{"formula": "Hf2TaTe6", "sg": "C2/m", "xc": "r2SCAN+D3(BJ)", "Ta-site bond length averaged over the 6 nearest neighbours [Å]": 2.814}